Calculated properties

[MS0] monoclinic PtAgCu₂ in No. 10: computed band-gap energy = 0.00 eV
[DFT (r2SCAN)] orthorhombic BiNbO₄ in No. 36, +1.5% uniaxial deformation along [010]: longest Bi bond length in the first coordination shell = 2.828 Å, mean lateral strain ε_lat = -0.144 %
[vdW-DF] hexagonal CsCdP in No. 194: average volume per atom = 35.2 Å^3/atom
[r2SCAN+rVV10] rhombohedral Cd₂Be₃S₂Te₃ in No. 160: conduction-band effective mass = 0.24 m₀
[revTPSS] monoclinic NiAgCu₂ in No. 10: density of states within about 0.2 eV of the Fermi energy = 0.540 states/eV per atom, mean carrier speed at the Fermi energy = 4.779 10⁵ m/s
[DFT (r2SCAN)] PtAl in Pm-3m, on the lattice of PtCu (remark: without LO-TO splitting): highest phonon wavenumber at q = 0 (without LO–TO splitting) = 274 1/cm
[optB86b-vdW] monoclinic PdGeS₄ in No. 12: computed band-gap energy = 0.42 eV
[hybrid DFT (HSE06)] rhombohedral FrRb₂Ag₃P₂ in No. 166: lowest q = 0 optical phonon frequency ν_opt (minus sign if imaginary) = 38.11 1/cm
[hybrid DFT (HSE06)] Fr2K2OI2 in I4/mmm: average volume per atom = 42.6 Å^3/atom
[MN12-SX] monoclinic In₄Al₂AsPSb₄ in No. 5, under 2 GPa: computed band-gap energy = 0.55 eV
[DFT-PBEsol] trigonal Ru₂CuAl₆ in No. 164: bulk modulus B = 118 GPa
[PET-OMat-S (machine-learned potential)] cubic NiIn₄ in No. 221: Hill shear modulus = 16.40 GPa, Hill-averaged Young's modulus = 44.26 GPa, elastic stiffness coefficient c11 = 103.3 GPa, elastic stiffness coefficient c12 = 21.90 GPa, elastic stiffness coefficient c44 = 7.96 GPa, Voigt-Reuss-Hill Poisson ratio ν_VRH = 0.349
[DFT (r2SCAN)] orthorhombic CaPbHf₂O₆ in No. 44: hole eff. mass (directional harmonic avg.) = 1.776 m₀
[DFT (LDA)] monoclinic Be₂Zn₂SeTe₃ in No. 8: computed band-gap energy = 1.40 eV
[DFT-PBEsol] orthorhombic TaSi₂CGe₂ in No. 44: E_f = 0.27 eV/atom
[DFT (LDA)] orthorhombic In₅N₄As in No. 44 (remark: doubtful: it includes the strain energy of another functional's geometry): E_f = -0.21 eV/atom